Calculated properties

With DFT (PBEsol), we obtain for orthorhombic ReFeB2 in Amm2, #38 a density of states N(E) averaged over approximately EF ± 0.2 eV of 0.634 states/eV per atom, an average band velocity magnitude at EF of 3.195 10⁵ m/s, a degree of spin polarisation around EF of -39.95 %, a Voigt–Reuss–Hill shear modulus of 147.4 GPa, a VRH-averaged elastic modulus E of 386.0 GPa and a largest local magnetic moment (spin contribution) of 1.365 Bohr magnetons.
With r2SCAN meta-GGA, we obtain for tetragonal Ti3Al5 in P4/mmm, #123 a density of states N(E) averaged over approximately EF ± 0.2 eV of 0.612 states/eV per atom.
Calculations on Ti3W3Au2 in R32 with DFT (PBEsol) yield a density of states N(E) averaged over approximately EF ± 0.2 eV of 0.979 states/eV per atom, a Voigt–Reuss–Hill shear modulus of 89.35 GPa, a VRH-averaged elastic modulus E of 235.2 GPa, an elastic stiffness constant C11 of 350.2 GPa, an elastic stiffness constant C12 of 158.7 GPa and an elastic stiffness constant C13 of 154.2 GPa.
With vdW-DF3-opt1, we obtain for trigonal HfNbW2N4 in P3m1, #156 a density of states N(E) averaged over approximately EF ± 0.2 eV of 0.479 states/eV per atom.
Calculations on tetragonal CuAg2SnTe4 in I-42m, #121 with DFT-LDA yield a density of states N(E) averaged over approximately EF ± 0.2 eV of 0.490 states/eV per atom.
Calculations on tetragonal Hf2TaRu in P4/mmm, #123 with HISS yield a density of states N(E) averaged over approximately EF ± 0.2 eV of 0.683 states/eV per atom and an average band velocity magnitude at EF of 5.104 10⁵ m/s.
Calculations on Ta5VC3 in P3m1 with r2SCAN+D3(BJ)-ATM yield a density of states N(E) averaged over approximately EF ± 0.2 eV of 0.278 states/eV per atom.
With HSE06 hybrid DFT, we obtain for cubic RuCuP in F-43m, #216 (lattice parameters set to RuPdP values) a density of states N(E) averaged over approximately EF ± 0.2 eV of 0.401 states/eV per atom and an average band velocity magnitude at EF of 7.643 10⁵ m/s.
Calculations on Ba2Ir2AgRhB4 in C222 with r2SCAN meta-GGA yield a density of states N(E) averaged over approximately EF ± 0.2 eV of 0.378 states/eV per atom.
With r2SCAN meta-GGA, we obtain for rhombohedral InB3P3Sb in R3m, #160 a density of states N(E) averaged over approximately EF ± 0.2 eV of 0.115 states/eV per atom.
Calculations on orthorhombic BaPtInSn2 in Imm2, #44 with r2SCAN+SOC yield a density of states N(E) averaged over approximately EF ± 0.2 eV of 0.400 states/eV per atom.
Calculations on TaTi4C5 in I4/m with r2SCAN meta-GGA yield a density of states N(E) averaged over approximately EF ± 0.2 eV of 0.200 states/eV per atom.